Q: What does mBJ give for AlBNP [#12] (at p = 10 GPa)?
A: The CBM effective mass is 0.58 m0.